## ordered Zr0.5Ti0.5MoSi2 in Pmm2
PET-OMat-S (machine-learned potential) results
frequency of the lowest Γ-point optical mode (negative values denote imaginary frequencies): -49.58 cm^-1

## ordered Y3Sc0.5Ga0.5N4 in P2/m, -2.4% (001) biaxial strain
PBEsol results
volume per atom: 12.9 Å³/atom

## NbTi2N3 in C2/m, -1% (001) biaxial strain
MACE-MPA-0 (machine-learned potential) results
strain energy: 2.361 meV per atom
avg. in-plane stress (+ = tension): -3.838 GPa

## B3P2As in I-4m2
GFN1-xTB (tight binding) results
orientationally averaged effective hole mass (harmonic average): 0.222 m_0

## Pb7S4Se3 in R-3m
PBE results
c33: 76.73 GPa
c44: 42.65 GPa
Poisson's ratio from the Hill-averaged bulk and shear moduli: 0.252
longitudinal acoustic velocity (polycrystalline average): 3.448 km/s
polycrystalline transverse sound velocity: 1.986 km/s
elastic Debye temperature θ_D: 215.5 K

## Ag2I3 in R-3c, at 3 GPa
PBEsol results
computed electronic band gap: 0.00 eV

## SnGeSi2Se8 in Imm2
PBEsol results
formation enthalpy: -0.06 eV per atom

## ordered Hg0.2Zn0.8Se0.8Te0.2 in Imm2, -2.4% (001) biaxial strain
PBE results
orientationally averaged effective hole mass (harmonic average): 0.114 m_0
strain energy: 6.298 meV per atom
avg. in-plane stress (+ = tension): -1.593 GPa

## NbTiO4 in I-4m2, +1.2% (001) biaxial strain
CHGNet 0.3.0 (machine-learned potential) results
volume per atom: 12.7 Å³/atom

## ordered AlTe0.25Se0.25S0.5 in P3m1
GW (G0W0@PBE) results
computed E_g^dir: 2.133 eV

## Sc2InAlGaN5 in Cm, -1.5% biaxial strain in the (001) plane
PBE results
volume per atom: 10.8 Å³/atom

## Ga5Co2Ru3 in R-3m
SevenNet-0 (machine-learned potential) results
incompressibility: 183 GPa